{"formula": "amorphous SiO2 surface with an OH density of 4.1 nm⁻²", "case": "reaction O-[C4H12NSi]* + Zr(NMe2)4 → O-Zr(NMe2)3* + [C4H12NSi]NMe2 (Zr(NMe2)4 = tetrakis(dimethylamido)zirconium) at a full inhibitor layer of bis(dimethylamino)dimethylsilane (bound by SiMe2(NMe2)2 + H* → SiC4H12N* + C2H7N; 2.1 per nm²), 1.45 nm² surface unit cell, gas-phase pressure of 10 Pa", "xc": "transition-state theory on optB88-vdW//r²SCAN+rVV10", "remark": "not checked against measurements; an unconfirmed saddle; one patch of a glass that a learned potential made; the slab has a lower form; with estimated vibrations", "log10(net TOF / s⁻¹) at 150 °C, without competing reactions": -17.5, "log10(net TOF / s⁻¹) at 250 °C, without competing reactions": -15.1, "log10(net TOF / s⁻¹) at 350 °C, without competing reactions": -13.5}